Calculated properties

Within DFT-PBEsol, LuTiSi in I4/mmm is found to have a bulk modulus of 100 GPa.